Relaxed structures from a DFT study of these cases, among others:
- a bilayer of PtSSe (S-Pt-Se from the bottom) on PtSe2 in AbC AbC stacking; sites lettered from the bottom, anions in capitals, strained to a common lattice
- a bilayer of PtSSe (S-Pt-Se from the bottom) on PtSe2 in AbC BcA stacking; sites lettered from the bottom, anions in capitals, strained to a common lattice
- a bilayer of PtSSe (S-Pt-Se from the bottom) on PtSe2 midway between AbC AbC and AbC BcA stacking; sites lettered from the bottom, anions in capitals, strained to a common lattice
- a bilayer of PtSSe (S-Pt-Se from the bottom) on PtSe2 in AbC CaB stacking; sites lettered from the bottom, anions in capitals, strained to a common lattice
- a bilayer of PtSSe (S-Pt-Se from the bottom) on PtSe2 sliding from AbC AbC to AbC BcA stacking; sites lettered from the bottom, anions in capitals, strained to a common lattice
- a bilayer of PtSSe (S-Pt-Se from the bottom) on PtSe2 with its upper layer shifted 1/6 of the cell's long diagonal from AbC CaB stacking; sites lettered from the bottom, anions in capitals, strained to a common lattice
- a bilayer of PtSSe (S-Pt-Se from the bottom) on PtSe2 with its upper layer shifted 5/12 of the cell's long diagonal from AbC CaB stacking; sites lettered from the bottom, anions in capitals, strained to a common lattice
- a bilayer of PtSSe (S-Pt-Se from the bottom) on PtSe2 with its upper layer shifted 7/12 of the cell's long diagonal from AbC CaB stacking; sites lettered from the bottom, anions in capitals, strained to a common lattice

They can include metastable forms, forms that only their symmetry keeps from distorting, and reference structures, such as a clean host or a free molecule. Many lattices were held, and may come from another functional.

A free-standing sheet (2 Pt, 1 S and 3 Se atoms), relaxed in r2SCAN+rVV10:
6
Lattice="3.1573 -1.8229 0 3.1573 1.8229 0 0 0 23" pbc="T T F"
Se 0 0 7.019
Pt 2.105 0 8.368
Se 4.21 0 9.719
S 4.21 0 13.445
Pt 0 0 14.652
Se 2.105 0 15.981

A free-standing sheet (2 Pt, 1 S and 3 Se atoms), relaxed in r2SCAN+rVV10 with the layers' lateral shift held:
6
Lattice="3.1573 -1.8229 0 3.1573 1.8229 0 0 0 23" pbc="T T F"
Se 0.001 0 7.185
Pt 2.107 0 8.536
Se 4.206 0 9.885
S 5.267 0 13.279
Pt 1.049 0 14.485
Se 3.156 0 15.815

A free-standing sheet (2 Pt, 1 S and 3 Se atoms), relaxed in r2SCAN+rVV10:
6
Lattice="3.1573 -1.8229 0 3.1573 1.8229 0 0 0 23" pbc="T T F"
Se 0 0 7.533
Pt 2.105 0 8.891
Se 4.21 0 10.229
S 0 0 12.933
Pt 2.105 0 14.131
Se 4.21 0 15.468

A free-standing sheet (2 Pt, 1 S and 3 Se atoms), relaxed in r2SCAN+rVV10 with the layers' lateral shift held:
6
Lattice="3.1573 -1.8229 0 3.1573 1.8229 0 0 0 23" pbc="T T F"
Se 6.313 0 7.435
Pt 2.102 0 8.79
Se 4.214 0 10.132
S 0.522 0 13.031
Pt 2.634 0 14.232
Se 4.737 0 15.566

A free-standing sheet (2 Pt, 1 S and 3 Se atoms), relaxed in r2SCAN+rVV10 with the layers' lateral shift held:
6
Lattice="3.1573 -1.8229 0 3.1573 1.8229 0 0 0 23" pbc="T T F"
Se -0.001 0 7.344
Pt 2.103 0 8.696
Se 4.212 0 10.043
S 1.05 0 13.121
Pt 3.159 0 14.325
Se 5.263 0 15.657

A free-standing sheet (2 Pt, 1 S and 3 Se atoms), relaxed in r2SCAN+rVV10 with the layers' lateral shift held:
6
Lattice="3.1573 -1.8229 0 3.1573 1.8229 0 0 0 23" pbc="T T F"
Se 0 0 7.331
Pt 2.104 0 8.683
Se 4.21 0 10.031
S 1.579 0 13.132
Pt 3.684 0 14.338
Se 5.788 0 15.669

A free-standing sheet (2 Pt, 1 S and 3 Se atoms), relaxed in r2SCAN+rVV10:
6
Lattice="3.1573 -1.8229 0 3.1573 1.8229 0 0 0 23" pbc="T T F"
Se 0 0 7.346
Pt 2.105 0 8.698
Se 4.21 0 10.046
S 2.105 0 13.117
Pt 4.21 0 14.323
Se 0 0 15.654

A free-standing sheet (2 Pt, 1 S and 3 Se atoms), relaxed in r2SCAN+rVV10 with the layers' lateral shift held:
6
Lattice="3.1573 -1.8229 0 3.1573 1.8229 0 0 0 23" pbc="T T F"
Se 6.313 0 7.17
Pt 2.103 0 8.521
Se 4.212 0 9.871
S 3.154 0 13.294
Pt 5.264 0 14.5
Se 1.054 0 15.83

A free-standing sheet (2 Pt, 1 S and 3 Se atoms), relaxed in rev-vdW-DF2:
6
Lattice="3.1774 -1.8345 0 3.1774 1.8345 0 0 0 23" pbc="T T F"
Se 0 0 7.065
Pt 2.118 0 8.421
Se 4.237 0 9.779
S 4.237 0 13.394
Pt 0 0 14.599
Se 2.118 0 15.935

A free-standing sheet (2 Pt, 1 S and 3 Se atoms), relaxed in rev-vdW-DF2 with the layers' lateral shift held:
6
Lattice="3.1774 -1.8345 0 3.1774 1.8345 0 0 0 23" pbc="T T F"
Se 0.001 0 7.24
Pt 2.121 0 8.598
Se 4.232 0 9.953
S 5.301 0 13.219
Pt 1.055 0 14.423
Se 3.176 0 15.76

A free-standing sheet (2 Pt, 1 S and 3 Se atoms), relaxed in rev-vdW-DF2:
6
Lattice="3.1774 -1.8345 0 3.1774 1.8345 0 0 0 23" pbc="T T F"
Se 0 0 7.654
Pt 2.118 0 9.022
Se 4.237 0 10.362
S 0 0 12.805
Pt 2.118 0 14.001
Se 4.237 0 15.349

A free-standing sheet (2 Pt, 1 S and 3 Se atoms), relaxed in rev-vdW-DF2 with the layers' lateral shift held:
6
Lattice="3.1774 -1.8345 0 3.1774 1.8345 0 0 0 23" pbc="T T F"
Se 6.353 0 7.534
Pt 2.114 0 8.899
Se 4.243 0 10.245
S 0.523 0 12.925
Pt 2.652 0 14.124
Se 4.768 0 15.468

A free-standing sheet (2 Pt, 1 S and 3 Se atoms), relaxed in rev-vdW-DF2 with the layers' lateral shift held:
6
Lattice="3.1774 -1.8345 0 3.1774 1.8345 0 0 0 23" pbc="T T F"
Se 6.354 0 7.4
Pt 2.116 0 8.761
Se 4.24 0 10.113
S 1.056 0 13.058
Pt 3.18 0 14.261
Se 5.297 0 15.601

A free-standing sheet (2 Pt, 1 S and 3 Se atoms), relaxed in rev-vdW-DF2 with the layers' lateral shift held:
6
Lattice="3.1774 -1.8345 0 3.1774 1.8345 0 0 0 23" pbc="T T F"
Se 0 0 7.369
Pt 2.118 0 8.728
Se 4.238 0 10.083
S 1.588 0 13.088
Pt 3.707 0 14.294
Se 5.825 0 15.632

A free-standing sheet (2 Pt, 1 S and 3 Se atoms), relaxed in rev-vdW-DF2:
6
Lattice="3.1774 -1.8345 0 3.1774 1.8345 0 0 0 23" pbc="T T F"
Se 0 0 7.379
Pt 2.118 0 8.738
Se 4.237 0 10.093
S 2.118 0 13.078
Pt 4.237 0 14.284
Se 0 0 15.622

A free-standing sheet (2 Pt, 1 S and 3 Se atoms), relaxed in rev-vdW-DF2 with the layers' lateral shift held:
6
Lattice="3.1774 -1.8345 0 3.1774 1.8345 0 0 0 23" pbc="T T F"
Se 6.354 0 7.215
Pt 2.117 0 8.572
Se 4.239 0 9.928
S 3.174 0 13.244
Pt 5.298 0 14.449
Se 1.06 0 15.785

A free-standing sheet (2 Pt, 1 S and 3 Se atoms), relaxed in optB86b-vdW:
6
Lattice="3.1749 -1.833 0 3.1749 1.833 0 0 0 23" pbc="T T F"
Se 0 0 7.064
Pt 2.117 0 8.421
Se 4.233 0 9.779
S 4.233 0 13.394
Pt 0 0 14.6
Se 2.117 0 15.936

A free-standing sheet (2 Pt, 1 S and 3 Se atoms), relaxed in optB86b-vdW with the layers' lateral shift held:
6
Lattice="3.1749 -1.833 0 3.1749 1.833 0 0 0 23" pbc="T T F"
Se 0.001 0 7.236
Pt 2.12 0 8.595
Se 4.229 0 9.95
S 5.297 0 13.222
Pt 1.054 0 14.427
Se 3.174 0 15.765

A free-standing sheet (2 Pt, 1 S and 3 Se atoms), relaxed in optB86b-vdW:
6
Lattice="3.1749 -1.833 0 3.1749 1.833 0 0 0 23" pbc="T T F"
Se 0 0 7.646
Pt 2.117 0 9.015
Se 4.233 0 10.355
S 0 0 12.812
Pt 2.117 0 14.009
Se 4.233 0 15.357

A free-standing sheet (2 Pt, 1 S and 3 Se atoms), relaxed in optB86b-vdW with the layers' lateral shift held:
6
Lattice="3.1749 -1.833 0 3.1749 1.833 0 0 0 23" pbc="T T F"
Se 6.348 0 7.525
Pt 2.113 0 8.89
Se 4.239 0 10.237
S 0.523 0 12.932
Pt 2.65 0 14.132
Se 4.764 0 15.477

A free-standing sheet (2 Pt, 1 S and 3 Se atoms), relaxed in optB86b-vdW with the layers' lateral shift held:
6
Lattice="3.1749 -1.833 0 3.1749 1.833 0 0 0 23" pbc="T T F"
Se 6.349 0 7.395
Pt 2.114 0 8.756
Se 4.237 0 10.109
S 1.055 0 13.061
Pt 3.177 0 14.266
Se 5.292 0 15.606

A free-standing sheet (2 Pt, 1 S and 3 Se atoms), relaxed in optB86b-vdW with the layers' lateral shift held:
6
Lattice="3.1749 -1.833 0 3.1749 1.833 0 0 0 23" pbc="T T F"
Se 0 0 7.365
Pt 2.116 0 8.725
Se 4.234 0 10.081
S 1.587 0 13.09
Pt 3.704 0 14.297
Se 5.821 0 15.635

A free-standing sheet (2 Pt, 1 S and 3 Se atoms), relaxed in optB86b-vdW:
6
Lattice="3.1749 -1.833 0 3.1749 1.833 0 0 0 23" pbc="T T F"
Se 0 0 7.376
Pt 2.117 0 8.735
Se 4.233 0 10.091
S 2.117 0 13.079
Pt 4.233 0 14.287
Se 0 0 15.626

A free-standing sheet (2 Pt, 1 S and 3 Se atoms), relaxed in optB86b-vdW with the layers' lateral shift held:
6
Lattice="3.1749 -1.833 0 3.1749 1.833 0 0 0 23" pbc="T T F"
Se 6.349 0 7.212
Pt 2.115 0 8.57
Se 4.236 0 9.927
S 3.171 0 13.245
Pt 5.294 0 14.451
Se 1.059 0 15.789

A free-standing sheet (2 Pt, 1 S and 3 Se atoms), relaxed in LDA:
6
Lattice="3.149 -1.8181 0 3.149 1.8181 0 0 0 23" pbc="T T F"
Se 0 0 7.161
Pt 2.099 0 8.482
Se 4.199 0 9.806
S 4.199 0 13.367
Pt 0 0 14.537
Se 2.099 0 15.839

A free-standing sheet (2 Pt, 1 S and 3 Se atoms), relaxed in LDA with the layers' lateral shift held:
6
Lattice="3.149 -1.8181 0 3.149 1.8181 0 0 0 23" pbc="T T F"
Se 0 0 7.36
Pt 2.103 0 8.683
Se 4.195 0 10.004
S 5.253 0 13.168
Pt 1.045 0 14.336
Se 3.149 0 15.641

A free-standing sheet (2 Pt, 1 S and 3 Se atoms), relaxed in LDA:
6
Lattice="3.149 -1.8181 0 3.149 1.8181 0 0 0 23" pbc="T T F"
Se 0 0 7.836
Pt 2.099 0 9.172
Se 4.199 0 10.478
S 0 0 12.687
Pt 2.099 0 13.852
Se 4.199 0 15.169

A free-standing sheet (2 Pt, 1 S and 3 Se atoms), relaxed in LDA with the layers' lateral shift held:
6
Lattice="3.149 -1.8181 0 3.149 1.8181 0 0 0 23" pbc="T T F"
Se 6.295 0 7.718
Pt 2.094 0 9.051
Se 4.207 0 10.362
S 0.516 0 12.806
Pt 2.63 0 13.971
Se 4.726 0 15.285

A free-standing sheet (2 Pt, 1 S and 3 Se atoms), relaxed in LDA with the layers' lateral shift held:
6
Lattice="3.149 -1.8181 0 3.149 1.8181 0 0 0 23" pbc="T T F"
Se 6.297 0 7.541
Pt 2.096 0 8.867
Se 4.203 0 10.186
S 1.046 0 12.984
Pt 3.152 0 14.153
Se 5.249 0 15.461

A free-standing sheet (2 Pt, 1 S and 3 Se atoms), relaxed in LDA with the layers' lateral shift held:
6
Lattice="3.149 -1.8181 0 3.149 1.8181 0 0 0 23" pbc="T T F"
Se 6.297 0 7.489
Pt 2.099 0 8.813
Se 4.2 0 10.135
S 1.574 0 13.036
Pt 3.674 0 14.208
Se 5.774 0 15.513

A free-standing sheet (2 Pt, 1 S and 3 Se atoms), relaxed in LDA:
6
Lattice="3.149 -1.8181 0 3.149 1.8181 0 0 0 23" pbc="T T F"
Se 0 0 7.493
Pt 2.099 0 8.817
Se 4.199 0 10.14
S 2.099 0 13.031
Pt 4.199 0 14.204
Se 0 0 15.508

A free-standing sheet (2 Pt, 1 S and 3 Se atoms), relaxed in LDA with the layers' lateral shift held:
6
Lattice="3.149 -1.8181 0 3.149 1.8181 0 0 0 23" pbc="T T F"
Se 0 0 7.323
Pt 2.098 0 8.646
Se 4.2 0 9.968
S 3.146 0 13.205
Pt 5.251 0 14.374
Se 1.05 0 15.677

A free-standing sheet (2 Pt, 1 S and 3 Se atoms), relaxed in r2SCAN+rVV10 with the layers' lateral shift held:
6
Lattice="3.1573 -1.8229 0 3.1573 1.8229 0 0 0 23" pbc="T T F"
Se 3.157 1.821 7.269
Pt 2.104 -0.002 8.621
Se 4.211 0.004 9.969
S 1.051 0.451 13.195
Pt 3.158 0.459 14.4
Se 5.262 0.457 15.73
